DFT results

| compound | space group | case | method | remark | result |
|---|---|---|---|---|---|
| amorphous In-Ga-Zn-O (In:Ga:Zn = 2:1:1) | - | Zn atom (neighbours O at 1.97, 2.01, 2.03 and 2.18 Å; nearest metal Ga at 2.98 Å; 2.59 Å from the defect) at interstitial H (charge 0; as H on metal; nearest metals Ga at 1.9 Å, Zn at 2.6 Å, Ga at 2.7 Å, Ga at 2.8 Å and In at 2.9 Å) | HSE06 on r2SCAN geometries | a learned potential made the glass; the isotropic part lacks core polarization; this form is never the stable one in HSE06 | isotropic HFCC of ⁶⁷Zn -9.2 MHz; smallest-magnitude ⁶⁷Zn A-tensor principal component -8.9 MHz; ⁶⁷Zn HFC tensor principal value of intermediate magnitude -9.3 MHz; zinc-67 principal hyperfine parameter A of largest magnitude -9.4 MHz |
| α-quartz silicon dioxide | P3₂21, trigonal | C_Si-F_O associate, minimum-energy configuration at every charge state | DD-r2SCAN | its two charges lie on unlike sites or axes; not checked against measurements | (0/−1) thermodynamic transition level above the valence band edge 8.48 eV |
| C | Fd-3m | Ge on C's site next to N on C's site, charge -1, atom: Ge with 1 N at 1.71 Å and 3 C at 1.78 to 1.84 Å, part of the defect | HSE06 ΔSCF on r2SCAN geometries | such values missed their lab check | Ge 2p core-level binding energy shift relative to substitutional Ge on the C site in charge state 0 -0.80 eV |
| bare Ru(0001) | - | surface Ru atom (bonded to 9 Ru, and to Zn of the adsorbate; level with the adsorbate-free surface's top heavy atom; one of 3 alike) beside reacted ZnMe2 (split into CH3Zn (on Ru) and CH3 (on Ru)), coverage 0.99 per nm² | r2SCAN ΔSCF on r2SCAN+rVV10 geometries | its lab check passed, but had no case like this; other products may be lower | Ru 3d5/2 binding energy (referenced to the Fermi level, calibrated to one measured line) 279.63 eV; Ru 3d5/2 core-level shift with respect to the substrate line -0.37 eV; initial-state contribution to the substrate-referenced ruthenium 3d5/2 binding-energy shift -0.30 eV; final-state contribution to the Ru 3d5/2 core-level shift relative to the substrate peak -0.07 eV |
| gas-phase reaction MoF5(NEt2) → MoF5 + NEt2 | - | - | ωB97M-V//PBE0-D3(BJ) | not checked against measurements; unsure, as CCSD(T) disagrees | BDE at 298 K 181.5 kJ/mol; Gibbs free energy of reaction at 298 K and 1 bar 120 kJ/mol; Gibbs free energy of reaction at 500 K and 1 bar 78 kJ/mol; Gibbs free energy of reaction at 700 K and 1 bar 37 kJ/mol |
| H_O (one H on an O site) in amorphous In-Ga-Zn oxide with In:Ga:Zn = 5:1:3 | - | site average | DD-PBE0 | a learned potential made the glass; not checked against measurements | H incorporation energy per atom in the vacancy, referenced to H₂ gas, charge 0 when empty and +1 when filled, Fermi level at the CBM (negative is favorable) -0.28 eV; H incorporation energy per atom in the vacancy, referenced to H₂ gas, charge +2 when empty and +1 when filled, Fermi level at the CBM (negative is favorable) -0.46 eV |
| amorphous Si₃N₄, surface groups: 4.3 NH₂/nm² + 4.3 NH/nm² | - | reaction N-H* + MoO2Cl2 → N-MoO2Cl* + HCl at a full inhibitor layer of butanoic acid (bound by nPrCOOH + NH2* → C4H7O2* + NH3; 4.3 per nm²), 1.16 nm² surface unit cell, gas-phase pressure of 10 Pa | transition-state theory on r2SCAN+rVV10 | not checked against measurements; its edge-sharing tetrahedra may be unusually reactive; one patch of a glass that a learned potential made; the slab has a lower form; with estimated vibrations | log10(k_des/s⁻¹) of the gaseous product at 400 °C 11.6; log10 of the reaction probability at 400 °C -8.2 |
| atomic H adsorbed on Mo(110) precovered with 1.7 PhEt per nm² | - | 1.75 nm² cell, PhEt: ethylbenzene | optB88-vdW//rev-vdW-DF2 | the same calculation in rev-vdW-DF2 missed its lab check on clean surfaces; the search may have missed a lower arrangement of the layer; the clean surface's cell may differ in width | weakening of adsorption relative to the clean surface (positive if weaker) 0.00 eV |
| CH₃C(O)CHC(O)O* → CH₃C(CH)O* + CO₂* on Cu(111) | - | - | rev-vdW-DF2 | - | C···C distance in the TS, breaking bond 2.09 angstrom; imaginary frequency of the transition state (magnitude, rigid slab) 275 1/cm; total net Bader charge of the adsorbed species in the TS geometry -1.05 e; ZPE difference between transition state and initial state -0.07 eV |
| amorphous In-Ga-Zn-O (In:Ga:Zn = 1:1:2) | - | Zn atom (bonded to 5 O; 3.60 Å from the defect) at an O vacancy (charge 0; the missing O was bonded to 2 In and 2 Zn; nearest metals Zn at 1.7 Å, In at 1.7 Å, In at 2.3 Å, Zn at 3.0 Å and Ga at 3.5 Å) | LAK on r2SCAN geometries | such values missed their lab check; a learned potential made the glass; the structure isn't a minimum in HSE06 | C_Q(⁶⁷Zn) 9.6 MHz |
| PhSH adsorbed on amorphous Si2N2O with 1.7 NH2, 3.4 OH and 3.4 NH per nm² | - | coverage 0.85 per nm², intact | r2SCAN+rVV10 | one small patch, and a learned potential made the glass; the surface is metastable, as it has a lower form | net Bader charge of the adsorbate 0.03 e; change in vacuum level on adsorption 0.12 eV |
| Hf₀.₅Zr₀.₅O₂ in the monoclinic P21/c phase with cation-site fractions of 6.25% Y and 6.25% Gd and a compensating O-site vacancy fraction of 3.12% | - | zero stress, one Hf₁₄Zr₁₄Y₂Gd₂O₆₂ special quasirandom structure (SQS) | r2SCAN+rVV10 | not checked against measurements; 4f levels left out | calculated bandgap (counting any defect levels) 4.08 eV |
| the gas-phase reaction Al(CH3CH(CH2)CH3)2(CH3O) → Al(CH3CH(CH2)CH3)(CH3O)(CH3) + CH3CHCH2 | - | - | rev-vdW-DF2//PBE0-D3(BJ) | the same calculation in ωB97M-V missed its lab check on main-group barriers | ΔH‡ at 298 K for one step 138.5 kJ/mol |
| elementary step CH₂CH* → CH₂C* + H* on the N-terminated (10-11) surface of ε-phase TaN | - | - | harmonic transition-state theory on optB88-vdW//rev-vdW-DF2 | the same calculation in rev-vdW-DF2 missed its lab check on barriers | log10 k_fwd (s⁻¹) at 200 °C 5.3; log10 k_fwd (s⁻¹) at 300 °C 6.8; log10 k_fwd (s⁻¹) at 400 °C 7.9; log₁₀(k_−1/s⁻¹), reverse step, per site with θ = 1 for each reacting adsorbate, T = 300 °C 1.9 |
| wurtzite ZnO with Ca on 25% of the cation sites | - | stress-free, one quasi-random Zn36Ca12O48 cell, uniform polarization reversal through the layered hexagonal structure | HSE06 on r2SCAN+rVV10 geometries | not checked against measurements | polarization switching barrier 90.8 meV per formula unit |
| the reaction CH2NC(CH3)NC* → CHNC(CH3)NC* + H* on Rh(111) | - | - | r2SCAN+rVV10//rev-vdW-DF2 | not checked against measurements; the slab's lower magnetic state isn't used | reaction energy at infinite separation of the adsorbed species -0.35 eV |